{"formula": "hexagonal RuNi2Cu", "sg": "P-6m2", "xc": "DFT-PBEsol", "remark": "without LO-TO splitting", "top optical phonon [cm⁻¹]": 289}
{"formula": "monoclinic Mg2NiN2", "sg": "C2/m", "case": "+1.5% biaxial strain in the (001) plane", "xc": "PET-MAD-S 1.6 (machine-learned potential)", "volume [Å³ per atom]": 12.1}